Simulation summary

lithium vanadium oxide Li3VO4 (space group Pmn21) | RPBE | formation energy -2.4 eV/atom
hexagonal CsMgCl3, uniaxial strain ∥ [0001]: +1.5%, transverse dimensions constant | PET-MAD-S 1.6 (machine-learned potential) | energy difference ΔE with respect to the unstrained lattice 1.139 meV atom⁻¹ | tension-positive uniaxial stress 0.855 GPa